Calculations on a neutral N vacancy (V_N) (next to 1 In and 5 Y) in Y2InN3 [I4/mmm, No. 139] (30-atom supercell, referenced to the pure elements) with DFT-PBEsol (remark: doubtful) yield a defect formation energy of 2.91 eV.

With SevenNet-l3i5 (machine-learned potential), we obtain for a (001)-oriented rocksalt stannous telluride surface (16.0 Å slab) an E_surf of 0.17 J/m^2.